Computed values

## RhTe2 contact to monolayer Bi2Se3
r2SCAN+rVV10 with HSE06 band edges results
remark: this method failed a lab check: a barrier's change between two contacts, against spectra
Schottky barrier Φn: -0.535 eV